DFT results

a-InGaZnO₄ model prepared by cooling at 270 K/ps, In atom (bonded to 6 O; 2.37 Å from the defect) at an O vacancy (charge 0; the missing O was bonded to 1 In, 1 Ga and 2 Zn; nearest metals Zn at 1.7 Å, Zn at 1.7 Å, Ga at 1.7 Å, In at 2.4 Å and In at 3.4 Å) / r²SCAN (remark: such values missed their lab check, which had only other elements; a learned potential made the glass; includes a lasting rearrangement of the glass) / quadrupole coupling C_Q of ¹¹⁵In -252 MHz / field-gradient asymmetry η 0.45
amorphous SiO₂ film surface with an areal OH density of 4.1/nm², reaction O-H* + HfCl4 → O-HfCl3* + HCl at a full inhibitor layer of butanoic acid (bound by nPrCOOH + OH* → C4H7O2* + H2O; 3.4 per nm²), 1.45 nm² periodic slab model / r2SCAN+rVV10 (remark: not checked against measurements; from a constrained structure, not a true saddle; one patch of a glass that a learned potential made; the slab has a lower form) / transition-state energy (relative to the separated reactants) 0.33 eV / activation barrier (from the adsorbed state) 1.98 eV / shift of the transition-state energy by the inhibitor (inhibited less uninhibited surface, each at its best site) 1.06 eV